Computed values

At the r2SCAN level, the 36 Zn atoms in amorphous indium-zinc oxide (1:1 In:Zn) (defect-free, quenched sample 6) (remark: not checked against measurements; a learned potential made the glass) shows a standard deviation of the initial-state Zn 1s core-level shift across atoms of 0.28 eV, a lowest Zn 1s binding energy relative to the mean over Zn atoms (initial state) of -0.49 eV and a ΔBE_max(Zn 1s) (initial-state approximation, referenced to the site average) of 0.67 eV.

According to r2SCAN, the 36 Zn atoms in amorphous In-Ga-Zn oxide (In:Ga:Zn = 2:1:3) (defect-free, quenched sample 3) (remark: not checked against measurements; a learned potential made the glass) has a standard deviation of the initial-state Zn 1s core-level shift across atoms of 0.30 eV, a lowest Zn 1s binding energy relative to the mean over Zn atoms (initial state) of -0.89 eV and a ΔBE_max(Zn 1s) (initial-state approximation, referenced to the site average) of 0.81 eV.